First-principles data

(11-20)-oriented Ta2BP surface [#166], 6.7 Å slab by GGA-PBE => density of states N(E) averaged over approximately E_F ± 0.2 eV 0.500 states/eV per atom
Ta2O5 (ditantalum pentoxide) [#59], (010) facet, 19.7 Å slab by PET-OMat-S (machine-learned potential) => surface energy γ 0.63 J/m²
CdCl2-type NiI2 [R-3m], neutral Li interstitial, 24-atom cell by rev-vdW-DF2 (remark: doubtful) => net spin magnetic moment per cell 0.002 μ_B, max. atomic spin moment m_s 1.131 μ_B
rhodochrosite (MnCO3) [R-3c], neutral F interstitial, 40-atom cell by B3LYP (remark: doubtful) => calculated widest band gap in the vicinity of the Fermi level 2.945 eV